## HfZrO4 (P21), interstitial N, an ordered alloy
DFT-HSE06 results
remark: a lower state may be missing; a further charge may be stable; this method missed its lab check
most positive stable charge: 3 e
lowest value of q among the stable charge states: -3 e

## As2Se3 (C2/m), Hf on As's site, on the 4i site with 6 Se neighbours at a mean 2.68 Å
r2SCAN+rVV10 with HSE06 band edges results
remark: this method missed its lab check
most positive stable charge: 1 e
lowest value of q among the stable charge states: -1 e